crystal & symmetry & method & result \\
\hline
monoclinic Y$_2$AlTe$_2$I$_5$ & C2/m, #12 & r²SCAN0 & enthalpy of formation -1.46 eV per atom \\
Ti2Ta3V3O16 & P-1 & hybrid DFT (HSE06) & calculated E$_g$ (direct) 2.42 eV \\